First-principles data

Calculations on LaSc₂Pd₄Al (R3̄m, #166) with r2SCAN meta-GGA yield a shear modulus of 29.8 GPa, a Young's modulus of 80.1 GPa, a Poisson ratio of 0.34, a density of 7.29 g/cm³, a hydrostatic bulk modulus of 79.4 GPa and a universal anisotropy index of 0.63.
With r2SCAN meta-GGA, we obtain for La2Ni16Al (R3m) a shear modulus of 71.9 GPa, a Young's modulus of 187 GPa, a Poisson ratio of 0.30, a density of 8.46 g/cm³, a hydrostatic bulk modulus of 154 GPa and a universal anisotropy index of 0.11.
Calculations on Y₃NbO₇ (C222₁, #20) with r2SCAN meta-GGA yield a shear modulus of 83.0 GPa, a Young's modulus of 209 GPa, a Poisson ratio of 0.26, a density of 5.35 g/cm³, a hydrostatic bulk modulus of 141 GPa and a universal anisotropy index of 0.35. Measurements on Y3NbO7 (Fm-3m) find a Young's modulus of 236 GPa.
With r2SCAN meta-GGA, we obtain for Y₄Co₃Ga (Pmm2, #25) a shear modulus of 21.3 GPa, a Young's modulus of 57.4 GPa, a Poisson ratio of 0.35, a density of 5.77 g/cm³, a hydrostatic bulk modulus of 61.2 GPa and a universal anisotropy index of 1.3.
Calculations on C7H6N6O6 (P-1) with r2SCAN+rVV10 yield a shear modulus of 7.9 GPa, a Young's modulus of 21.0 GPa, a Poisson ratio of 0.33, a density of 1.88 g/cm³, a hydrostatic bulk modulus of 18.2 GPa and a universal anisotropy index of 3.5.
Calculations on LaAuS₂ (C2/m, #12) with r2SCAN+rVV10 yield a shear modulus of 11.4 GPa, a Young's modulus of 31.4 GPa, a Poisson ratio of 0.38, a density of 6.05 g/cm³, a hydrostatic bulk modulus of 29.9 GPa and a universal anisotropy index of 24.
With r2SCAN meta-GGA, we obtain for Ag₂GeS₃ (Imm2, #44) a shear modulus of 11.6 GPa, a Young's modulus of 32.7 GPa, a Poisson ratio of 0.41, a density of 4.78 g/cm³, a hydrostatic bulk modulus of 56.4 GPa and a universal anisotropy index of 4.0. When Ag2GeS3 (orthorhombic, Cmc21) is measured, the density is 4.828 g/cm³ (calculated from lattice parameters, X-ray).
With r2SCAN meta-GGA, we obtain for CoPd4Pt (C2/m) a shear modulus of 70.6 GPa, a Young's modulus of 189 GPa, a Poisson ratio of 0.34, a density of 12.9 g/cm³, a hydrostatic bulk modulus of 193 GPa and a universal anisotropy index of 0.80.
With r2SCAN meta-GGA, we obtain for SrCu7O12 (Im-3) a shear modulus of 77.8 GPa, a Young's modulus of 206 GPa, a Poisson ratio of 0.32, a density of 6.29 g/cm³, a hydrostatic bulk modulus of 193 GPa and a universal anisotropy index of 0.00.
Calculations on YMgZn₂ (P6₃/mmc, #194) with r2SCAN meta-GGA yield a shear modulus of 45.6 GPa, a Young's modulus of 111 GPa, a Poisson ratio of 0.22, a density of 5.05 g/cm³, a hydrostatic bulk modulus of 64.9 GPa and a universal anisotropy index of 0.07.
With r2SCAN meta-GGA, we obtain for KNd₂CuS₄ (Cmcm, #63) a shear modulus of 29.8 GPa, a Young's modulus of 75.2 GPa, a Poisson ratio of 0.26, a density of 4.37 g/cm³, a hydrostatic bulk modulus of 52.0 GPa and a universal anisotropy index of 0.34.
With r2SCAN meta-GGA, we obtain for Sr₂CoCuP₂ (P6̄m2, #187) a shear modulus of 46.0 GPa, a Young's modulus of 113 GPa, a Poisson ratio of 0.22, a density of 4.79 g/cm³, a hydrostatic bulk modulus of 67.8 GPa and a universal anisotropy index of 0.13.